First-principles data

Calculations on Ba2UMnS4O2 in I4/mmm with SOGGA (remark: doubtful: the cell and its end members may not have kept one structure) yield an E_mix (ref. Ba₂UMnO₆ and Ba₂UMnS₆, both Fm3̄m) of -50.17 meV atom⁻¹.